Simulation summary

Calculations on formation of the Cl⁺ fragment ion from gaseous HfCl3(NSi2H6)⁺ by neutral loss of HfCl2(NSi2H6) with ωB97M-V//ωB97X-D3(BJ) (remark: not checked against measurements) yield an E_diss at 0 K of 8.76 eV.
With ωB97M-V//ωB97X-D3(BJ), we obtain for the gas-phase dissociation Mg(OMe)2⁺ → Mg(OMe)⁺ + OCH3 (remark: not checked against measurements) an E_diss at 0 K of 2.14 eV.
With ωB97M-V//ωB97X-D3(BJ), we obtain for the reaction RhH(OAc)2⁺(g) → Rh(OAc)2⁺(g) + H(g) (remark: not checked against measurements; a ground state's spin is unsure) an E_diss at 0 K of 2.18 eV.
Calculations on the gas-phase dissociation AlMe2(SH)⁻ → AlMe2 + SH⁻ with ωB97M-V//ωB97X-D3(BJ) (remark: not checked against measurements) yield an E_diss at 0 K of 2.08 eV.
Calculations on the gas-phase dissociation WCl5(NHMe2)⁻ → WCl5⁻ + HNMe2 with ωB97M-V//ωB97X-D3(BJ) (remark: not checked against measurements) yield an E_diss at 0 K of 1.16 eV.
With ωB97M-V//ωB97X-D3(BJ), we obtain for formation of the F⁺ fragment ion from gaseous SiF3O⁺ by neutral loss of SiOF2 (remark: not checked against measurements) an E_diss at 0 K of 9.00 eV.
Calculations on the gas-phase dissociation B(GeH3)Cl2⁻ → B(GeH3)Cl + Cl⁻ with ωB97M-V//ωB97X-D3(BJ) (remark: not checked against measurements) yield an E_diss at 0 K of 2.27 eV.
Calculations on the gas-phase dissociation Ga(C5Me5)Me⁺ → Ga(C5Me5)⁺ + CH3 with ωB97M-V//ωB97X-D3(BJ) (remark: not checked against measurements; a structure keeps a stray imaginary mode) yield an E_diss at 0 K of 2.68 eV.
With ωB97M-V//ωB97X-D3(BJ), we obtain for the gas-phase dissociation InMe2Br⁺ → InMeBr⁺ + CH3 (remark: not checked against measurements) an E_diss at 0 K of 0.63 eV.
Calculations on the gas-phase dissociation SiH2Et⁺ → SiH2⁺ + C2H5 with ωB97M-V//ωB97X-D3(BJ) (remark: not checked against measurements) yield an E_diss at 0 K of 4.60 eV.
With ωB97M-V//ωB97X-D3(BJ), we obtain for the gas-phase dissociation W(NH3)⁺ → W⁺ + NH3 (remark: not checked against measurements) an E_diss at 0 K of 2.67 eV.
Calculations on the gas-phase dissociation GeCp(OH)⁻ (rearranged) → GeCp + OH⁻ with ωB97M-V//ωB97X-D3(BJ) (remark: not checked against measurements) yield an E_diss at 0 K of 2.90 eV.
Calculations on the gas-phase dissociation SiCl3(OPh)⁺ → SiCl2(OPh) + Cl⁺ with ωB97M-V//ωB97X-D3(BJ) (remark: not checked against measurements) yield an E_diss at 0 K of 9.38 eV.
With ωB97M-V//ωB97X-D3(BJ), we obtain for the gas-phase dissociation NiCl(OH)⁺ → NiCl⁺ + OH (remark: not checked against measurements) an E_diss at 0 K of 1.94 eV.
With ωB97M-V//ωB97X-D3(BJ), we obtain for the gas-phase dissociation ZnEt2(py)⁻ → ZnEt(py) + C2H5⁻ (py: pyridine) (remark: not checked against measurements) an E_diss at 0 K of 3.44 eV.
Calculations on the gas-phase dissociation ZnEt(OiPr)⁺ → ZnEt⁺ + OiPr with ωB97M-V//ωB97X-D3(BJ) (remark: not checked against measurements) yield an E_diss at 0 K of 2.00 eV.
With ωB97M-V//ωB97X-D3(BJ), we obtain for the gas-phase dissociation BMe(NMe2)⁻ → BMe + NMe2⁻ (remark: not checked against measurements; more diffuse functions might bind the anion more; the ion is at best metastable) an E_diss at 0 K of 3.47 eV.
Calculations on gas-phase fragmentation of the RuO(OH)⁻ anion to RuO⁻ and neutral OH with ωB97M-V//ωB97X-D3(BJ) (remark: not checked against measurements; a ground state's spin is unsure) yield an E_diss at 0 K of 4.10 eV.
Calculations on the gas-phase dissociation GeH2Me⁻ → GeH2⁻ + CH3 with ωB97M-V//ωB97X-D3(BJ) (remark: not checked against measurements) yield an E_diss at 0 K of 2.49 eV.
With ωB97M-V//ωB97X-D3(BJ), we obtain for the gas-phase dissociation RhCp(PH3)⁻ → RhCp⁻ + PH3 (remark: not checked against measurements) an E_diss at 0 K of 1.81 eV.
With ωB97M-V//ωB97X-D3(BJ), we obtain for the reaction MoHF⁺(g) → MoF⁺(g) + H(g) (remark: not checked against measurements) an E_diss at 0 K of 2.01 eV.
Calculations on formation of the Cl⁺ fragment ion from gaseous SiCl2(NH2)⁺ by neutral loss of SiCl(NH2) with ωB97M-V//ωB97X-D3(BJ) (remark: not checked against measurements) yield an E_diss at 0 K of 8.69 eV.
With ωB97M-V//ωB97X-D3(BJ), we obtain for the gas-phase dissociation Si(O)H(OH)⁻ → SiH(OH) + O⁻ (remark: not checked against measurements) an E_diss at 0 K of 5.20 eV.
With ωB97M-V//ωB97X-D3(BJ), we obtain for the gas-phase dissociation B(CF3)3⁺ (rearranged) → B(CF3)2 + CF3⁺ (remark: not checked against measurements; the ion is at best metastable) an E_diss at 0 K of 3.11 eV.